{"formula": "pyrochlore Y2V2O7", "case": "Mg on the vanadium site (Mg(V)), 1-in-8 replacement", "xc": "DFT-PBEsol", "DOS within ~0.4 eV of E_F [states/eV per atom]": 0.364, "spin polarization near the Fermi level [%]": 90.91, "net spin magnetization integrated over the cell [Bohr magnetons]": 5, "maximum site-projected spin moment [Bohr magnetons]": 0.644}
{"formula": "Sn5Si7", "sg": "Pmm2", "case": "Sb on the Si site (Sb(Si)) (site 3 of 7), 1-in-14 replacement", "xc": "DFT (r2SCAN)", "unit-cell edge length a [Å]": 4.219, "b [Å]": 4.226, "c-axis length [Å]": 17.79, "mean dopant–neighbour distance over the 4 closest atoms [Å]": 2.731, "lattice volume change on a per-atom basis [%]": 2.539}
{"formula": "RbKAlF5", "sg": "Pmmm", "xc": "hybrid DFT (HSE06)", "calculated largest gap near E_F [eV]": 8.330, "calculated HOMO-LUMO energy gap ΔE_HL [eV]": 8.330}
{"formula": "ZrAgZnSn", "sg": "Pmmm", "case": "neutral Zr vacancy, 32-atom cell, from the pure elements", "xc": "vdW-DF2", "remark": "doubtful: it includes the strain energy of another functional's geometry", "E_f [eV]": 1.00}
{"formula": "Mg3Y3AgCuZn", "sg": "P3", "case": "In on the Zn site (In(Zn)), 1-in-6 replacement", "xc": "hybrid DFT (HSE06)", "DOS within ~0.4 eV of E_F [states/eV per atom]": 0.665}
{"formula": "Ti2WSi2", "sg": "P4/mbm", "case": "neutral Ti vacancy (V(Ti)), 30-site supercell, all Δμ = 0 relative to the elemental phases", "xc": "SevenNet-0 (machine-learned potential)", "E_f [eV]": 2.72}
{"formula": "LuTaO4", "sg": "C2/m", "case": "(001) surface, 13.4 Å film", "xc": "DFT (r2SCAN)", "electron affinity [eV]": 3.81}
{"formula": "Nb4W3C3N4", "sg": "P3m1", "xc": "hybrid DFT (HSE06)", "DOS within ~0.4 eV of E_F [states/eV per atom]": 0.149}